Computed values

Formula & System & Method & Result \\
\hline
transition state for diffusion of H into the Mo/Si-terminated tetragonal MoSi2(110) surface & weakest-bound H_ads of 5 per cell (9.3 atoms nm⁻²), between its minimum-energy sites on the surface and in the first 2.15 Å below, coadsorbates staying on the surface & rev-vdW-DF2 & magnitude of the largest host-atom displacement from all H in the simulation cell 0.53 Å; host-lattice strain energy per cell due to all H atoms 0.64 eV \\
transition state of oxygen in-diffusion at the Co–Si-terminated CoSi$_{2}$(110) surface & 4.9×10¹⁴ O atoms/cm² adlayer (4 per cell), weakest-bound atom, others on the surface, between most stable sites at ≤ 2.15 Å and 2.15–4.3 Å depth & rev-vdW-DF2 & magnitude of the largest host-atom displacement from all O in the simulation cell 0.74 Å; host-lattice strain energy per cell due to all O atoms 2.46 eV \\